Computed values

compound; space group; case; method; remark; result
YNi₂GeP; I4mm; neutral yttrium antisite on the nickel site, 25-atom cell; v2-sregTM; -; density of states within about 0.4 eV of the Fermi level 0.399 states/eV per atom
Pt₃Si (0 1 0); C2/m; 3.9 Å film; r2SCAN+SOC; -; work function 5.13 eV
HfPdSi; P6̄2m; -; rev-vdW-DF2; -; density of states within about 0.2 eV of the Fermi level 0.380 states/eV per atom
GaAl₃PSb₃; Pm; -; DD-r2SCANH; -; "calculated widest gap near the Fermi level 1.128 eV; calculated gap between filled and empty levels 1.128 eV"
RuIrCo; I4mm; Pd substituting for Ru, 1 in 9; HSE06; -; largest spin moment on one atom 2.272 μB
Sc₂Pt₅Zn (1 0 0); Pbam; 5.6 Å film; r2SCAN+SOC; -; work function 3.90 eV
Pt₂Ga₂Al (101̄0); P3̄m1; 11.0 Å film; HSE12; doubtful: it includes the strain energy of another functional's geometry; surface energy 1.71 J/m2
YIr₂O₆; P3̄1m; -; MACE-MPA-0 (machine-learned potential); not the ground state; bulk modulus 132 GPa
MoRu₃Si₂; P4/mmm; manganese replacing ruthenium (13-fold site), 1 in 12; r2SCAN; -; "lattice constant a 2.866 Å; lattice constant c 9.454 Å; mean distance from the doped site to its 13 nearest neighbours 2.666 Å; change in volume per atom -0.819 %"
Ni₆Sn₇Bi; Pm; -; HSE12; -; density of states within about 0.4 eV of the Fermi level 0.275 states/eV per atom
NiPS; Pca21; (110) surface, 7.7 Å film; HSE12s; -; ionization potential 5.55 eV
WMoCuAl₉; P312; neutral molybdenum antisite on the aluminum site (site 2 of 4), 36-atom cell; HSE06; -; density of states within about 0.4 eV of the Fermi level 0.296 states/eV per atom
Na₆TeSeH₂; Fm3̄m; -; PBEsol; -; bulk modulus 27 GPa
Y4AlCl5; C2/m; (010) surface, 3.7 Å film; HISS; doubtful: it includes the strain energy of another functional's geometry; surface energy 0.53 J/m2
RuCoCu₂Al₅; Imm2; -; PET-OMat-S (machine-learned potential); -; lowest optical phonon at the zone centre (negative if imaginary) 70.70 cm⁻¹
Sc5SiTe5; P-1; neutral Sc-on-Te antisite (site 1 of 3), 33-atom cell, from the pure elements; r2SCAN; -; formation energy 2.70 eV
ZrSnO₄ (1 1 0); C2/c; 9.2 Å film; r2SCAN; -; ionization potential 6.30 eV
Sr₂Pb₄TeSe₅; C2; -; r2SCAN; -; volume 31.0 Å³/atom
Hf₃S₄Se₂; -; yttrium replacing hafnium in a sheet, 1 in 12; TM; doubtful: it includes the strain energy of another functional's geometry; substitution energy 0.15 eV
Ag₂In (1 0 0); Pnma; 11.9 Å film; rev-vdW-DF2; -; work function 4.48 eV
Cu₂HgSnSe₂S₂; Fmm2; -; r2SCAN; -; mean distance from S to its 4 nearest neighbours 2.417 Å
SrVCoP₂; I4̄m2; -; PBEsol+SOC; -; magnetic moment 0.09 μB/atom
BaRhZn₂ (112̄0); R3m; 8.7 Å film; SG4; -; density of states within about 0.2 eV of the Fermi level 0.483 states/eV per atom
SrAgBi (112̄0); P6₃mc; 4.9 Å film; HISS; -; ionization potential 3.78 eV
BaPt₂P₃; P2₁/c; -; HSE06; -; calculated band gap 0.46 eV
Mg₃Y₃Ir₂Au (101̄0); P6̄2m; 19.1 Å film; r2SCAN+SOC; doubtful: it includes the strain energy of another functional's geometry; surface energy 1.28 J/m2
Ca₄Au₅Si₃; Cm; neutral gold monovacancy (site 3 of 5), 36-atom cell; HSE12s; doubtful: the average over energy may be far from the value at the Fermi level itself, and can even change the other way; density of states within about 0.4 eV of the Fermi level 0.262 states/eV per atom
Nb4Cu3; Cmmm; Co substituting for Cu, 1 in 12; r2SCAN; -; density of states within about 0.4 eV of the Fermi level 0.878 states/eV per atom
YSc5P6; C2/m; -; HSE06; -; calculated band gap 0.00 eV
NbRu₅Si₄ (1 0 1); P4/mmm; 8.6 Å film; r2SCAN; doubtful; density of states within about 0.2 eV of the Fermi level 0.465 states/eV per atom
W2MoSi5C8; R3m; -; PBEsol; -; formation energy 0.16 eV/atom
SrPd₃P; C2/m; cadmium replacing palladium (12-fold site), 1 in 18; r2SCAN+SOC; doubtful: it includes the strain energy of another functional's geometry; substitution energy 0.75 eV